Calculated properties

Task: estimate the revPBE result for ordered Cd0.4Zn0.6Se0.8Te0.2 (Imm2) (-3% biaxial strain in the (001) plane).
Answer: V/N 28 Å3/atom

Task: estimate the mBJ result for AgAl5Se8 (F-43m).
Answer: directionally averaged hole effective mass (harmonic mean) 0.955 mₑ

Q: What does PBEsol give for Li2ZrWO6 (R3)?
A: The directionally averaged hole effective mass (harmonic mean) is 2.290 mₑ.

Q: What does r2SCAN give for a 2D slab of ordered InSe0.5S0.5 (+4% uniaxial strain in its plane, at right angles to a shortest lattice vector) (remark: doubtful)?
A: The directionally averaged hole effective mass (harmonic mean) is 2.230 mₑ.

Task: estimate the PBE result for HoNiGe (Pnma).
Answer: V/N 18 Å3/atom

Q: What does PBE give for stannite-type CuZn2InSe4 (at 2 GPa)?
A: The V/N is 24 Å3/atom.

Q: What does LDA give for MgSnS2 (P4/nmm)?
A: The average electron effective mass is 0.57 mₑ.

Q: What does vdW-DF-cx give for Bi2RuFeO6 (R3)?
A: The density of states within about 0.2 eV of the Fermi energy is 0.613 states/eV per atom, the DOS spin polarization near E_F is 30.90 % and the maximum local spin moment is 3.551 μB.